Computed values

[HSEsol] AlAuSc in P-62c, Pd dopant on an Au site (next to 6 Al and 3 Sc), 1 out of 12 (remark: doubtful: the cells may differ in a second way, such as a distortion that only some of them made, so their differences needn't come from the stated change): average DOS within approximately ±0.4 eV of the Fermi level = 0.207 states/eV per atom